DFT results

zinc-blende InP (F-43m), P vacancy, in the growth that favours it most by r2SCAN+rVV10 with HSE06 band edges (remark: further charges may be stable) → formation energy with Fermi level at valence band top (charge +1) 1.29 eV, formation energy with Fermi level at valence band top (charge 0) 2.31 eV, formation energy with Fermi level at valence band top (charge -1) 3.19 eV, formation energy with Fermi level at valence band top (charge -2) 4.94 eV, formation energy with Fermi level at valence band top (charge -3) 6.69 eV